Simulation summary

[DFT (PBE)] DyAlO3 (space group R-3c): net magnetization = 1.0 μB per atom
[DFT (PBE)] C1b SnPtMn: net magnetization = 1.2 μB per atom; vs measured: saturation moment per atom 1.14 μB (C1b)
[optB88-vdW] BiRuSc2O6 (space group #146): net magnetization = 0.1 μB per atom
[LAK] GaMn3Li2O8 (space group #166), under 16 GPa pressure: net magnetization = 0.6 μB per atom
[RPBE] ordered MnS0.5Se0.5 (space group #166), ferromagnetic (0001) sheets with alternating magnetization: net magnetization = 0.0 μB per atom
[DFT (PBE)] Fe2BiTiO6 (space group #146), shear strain of +2.25% between the [11-20] and [0001] directions (remark: not the ground state): net magnetization = 0.9 μB per atom
[DFT-LDA] VCrSe4 (space group #65), under 5 GPa pressure: net magnetization = 0.2 μB per atom
[DFT (PBE)] Cd3AgPt3Co (space group #99), in the unit cell of CoNi3AgCd3: net magnetization = 0.2 μB per atom